First-principles data

crystal; space group; system; functional; remark; migration barrier E_m (∥ [010]) [eV]; in-plane migration barrier, (100) plane [eV]; 3D migration barrier [eV]; solution energy at the highest saddle point, relative to bulk V [eV]
orthorhombic RhSi; #62; interstitial vanadium diffusion, axes b < a < c; PBEsol on r²SCAN geometries; not checked against measurements; 0.75; 0.85; 1.22; 4.10